With r2SCAN+U, we obtain for monoclinic CuSnO3 (copper stannate) (space group Cc) a density of 6.84 g/cm^3 and an energy relative to competing phases of 93 meV per atom. Calculations on Zn2MnO3 (space group Cm) with r2SCAN+U yield a density of 5.25 g/cm^3 and an energy relative to competing phases of 13 meV per atom.